Calculated properties

formula, space group, case, functional, remark, result
RuPtO₄, #65, -, PBE, -, electronic density of states near the Fermi level (within about 0.4 eV) 0.540 states/eV per atom
NiPtF₆, #148, "neutral antisite platinum on the nickel sublattice, 32-atom host supercell", PBEsol, -, average nearest-neighbor outward relaxation at the defect site 0.055 Å; maximum host-atom displacement 0.131 Å
Na₂CuO₂, #71, -, PBEsol, -, electronic density of states near the Fermi level (within about 0.2 eV) 0.290 states/eV per atom; degree of spin polarisation around EF -22.28 %; largest on-site spin moment 0.406 Bohr magnetons
FeCo8Se3S5, I4mm, -, PET-OMat-S (machine-learned potential), -, "modulus of rigidity (Hill average) 44.62 GPa; Young's modulus (Voigt–Reuss–Hill average) 119.3 GPa; frequency of the highest optical mode at Γ in the computed cell 413.9 1/cm; energy of mixing ΔE_mix (reference states: FeCo₈S₈ and FeCo₈Se₈, both in space group Fm-3m) 22.06 meV per atom; polycrystalline Poisson's ratio ν (Hill average) 0.337; polycrystalline longitudinal elastic wave velocity vl 5.469 km/s"
orthorhombic NiGe, -, "(001) face, 5.7 Å thick film", r2SCAN, -, E_surf 1.50 J/m²
TiAs, P63/mmc, "Hf substituting for Ti, 1 in 16", RPBE, doubtful: it includes the strain energy of another functional's geometry, substitution energy E_sub -0.12 eV
BiSbSe₃, #160, "nanosheet, 1-layer-thick film", RPBE+D3, doubtful, CBM depth below vacuum 4.78 eV
In₂Ga₂SSe₃, #156, "lead substitutional on indium (next to 1 Ga and 3 S), dopant: Pb, 12.5%", LDA, "doubtful: the moment doesn't fit the electron count, so bands are partly filled on this k-mesh", theoretical E_gap (HOMO-LUMO) 0.000 eV
Na₂ZnTaO₄, #187, "nitrogen substitutional on oxygen (next to 3 Ta), dopant: N, 25%", r2SCAN, doubtful, volumetric strain based on volume per atom -5.707 %
eta-Zr₄Pd₂O, -, -, PBEsol, doubtful, electronic density of states near the Fermi level (within about 0.4 eV) 0.970 states/eV per atom
HInO₂, #31, "(100) face, 9.8 Å thick film", LDA, -, CBM depth below vacuum 4.98 eV
RuPdSi₂, #4, "(001) face, 9.4 Å thick film", PBE, doubtful: it includes the strain energy of another functional's geometry, E_surf 1.70 J/m²